Within B3LYP-D4/C-PCM with no outer waters, aqueous [HfF(H2O)7]³⁺ (dodecahedral, singlet) is found to have a r(Hf–F) of 1.963 Å, a shortest Hf–O(aqua) bond length of 2.220 Å and a longest Hf–water bond distance of 2.311 Å.
Within B3LYP-D4/C-PCM with no outer waters, the aqueous [HfF(OH)(H2O)5]²⁺ ion (distorted pentagonal bipyramidal, singlet) is found to have a r(Hf–F) of 1.983 Å, a d(Hf–OH) of 1.958 Å, a shortest Hf–O(aqua) bond length of 2.231 Å and a longest Hf–water bond distance of 2.293 Å.